DFT results

low-density amorphous InGaZnO4 (4.75 g/cm³), O atom (neighbours Ga at 1.87 Å (which has 4 O), In at 2.11 Å (4 O), In at 2.12 Å (5 O); 3.29 Å from the defect) at an O vacancy (charge 0; the missing O was bonded to 3 In and 1 Ga; nearest metals In at 1.6 Å, In at 2.2 Å, In at 2.5 Å, Ga at 2.6 Å and Zn at 3.4 Å) by r2SCAN meta-GGA (remark: not checked against measurements; a learned potential made the glass; with the core hole its sign may differ) → initial-state contribution to the O 1s binding energy shift from the average over O atoms in the defect-free film -0.15 eV, initial-state O 1s core-level shift (CLS) from the same atom's binding energy in the pristine structure -0.55 eV